Simulation summary

Formula, Symmetry, Method, Remark, Highest-frequency Γ mode without LO–TO splitting [cm^-1]
rhombohedral PdF3 (palladium fluoride), R-3c, DFT-r2SCAN, has imaginary modes; without LO-TO splitting, 519
Mg2PtSi, P63/mmc, DFT-r2SCAN, without LO-TO splitting, 337
CaSnGeO5, C2/c, DFT-r2SCAN, without LO-TO splitting, 841
cubic perovskite ZrBaS3, -, r²SCAN+rVV10, without LO-TO splitting, 337
trigonal LiNaSO4, -, DFT-r2SCAN, without LO-TO splitting, 1219
Rb3Ti2Br9, Cmc21, r²SCAN+U+rVV10, has imaginary modes; without LO-TO splitting, 296
C49 TiSi2, -, DFT-r2SCAN, without LO-TO splitting, 474
tetragonal Zn2MnBa2As2O2, I4/mmm, DFT-r2SCAN, without LO-TO splitting, 393